{"formula": "tetragonal Al4CuPt", "sg": "I422", "case": "In dopant on an Al site (In_Al), dopant: In, 25%", "xc": "GGA-PBE", "unit cell dimension a [Å]": 6.295, "lattice parameter c [Å]": 5.133, "mean distance between the dopant and its 15 nearest neighbours [Å]": 3.086, "change in cell volume per atom [%]": 7.460}
{"formula": "monoclinic Ga6NbTa", "sg": "C2/m", "case": "neutral Ga monovacancy (V_Ga) (next to 8 Ga, 1 Nb and 3 Ta), pure-element reservoirs, 24-atom supercell", "xc": "GGA-PBE", "formation enthalpy [eV]": 1.11}
{"formula": "trigonal HfB2", "sg": "P-3m1", "case": "neutral B monovacancy (V_B), cell size N_atoms = 54", "xc": "GGA-PBEsol", "mean density of states in a window of roughly ±0.4 eV centred on E_F [states/eV per atom]": 0.129}
{"formula": "HfZrZn2", "sg": "P4mm", "case": "(110) surface, 8.7 Å film", "xc": "PW91", "remark": "doubtful: it includes the strain energy of another functional's geometry", "γ_surf [J m-2]": 1.44}
{"formula": "rhombohedral AlInO3", "sg": "R3m", "xc": "WC", "remark": "doubtful: it includes the strain energy of another functional's geometry", "formation energy [eV/atom]": -2.32}
{"formula": "Bi4Sb4S6TeSe5", "sg": "Pm", "xc": "HSE03", "computed VBM–CBM gap [eV]": 0.72}
{"formula": "triclinic Ta3Na4SbO12", "sg": "P-1", "xc": "GGA-PBE", "ΔE_mix vs. Pnma NaTaO3 and Pnma NaSbO3 [meV atom⁻¹]": -6.935}
{"formula": "hexagonal In3ScC3(11-20)", "sg": "P-6m2", "case": "7.6 Å thick film", "xc": "r²SCAN", "work function Φ [eV]": 3.75}
{"formula": "monoclinic Zn2Cd3S4Se", "sg": "Cm", "xc": "GGA-PBE", "unit cell dimension a [Å]": 7.065, "unit-cell edge length b [Å]": 4.079, "lattice parameter c [Å]": 17.06}
{"formula": "GeSi2", "sg": "C2/c", "case": "(001) surface, 16.2 Å film, hydrogen-capped", "xc": "r²SCAN", "ionization energy [eV]": 4.56}
{"formula": "monoclinic NiPdCoFe3", "sg": "Cm", "xc": "SevenNet-l3i5 (machine-learned potential)", "volume [A^3/atom]": 12.3}
{"formula": "sinoite (Si2N2O)", "case": "Ga dopant on a Si site (Ga_Si), 1 of 12 replaced", "xc": "SevenNet-l3i5 (machine-learned potential)", "substitutional energy [eV]": 3.42}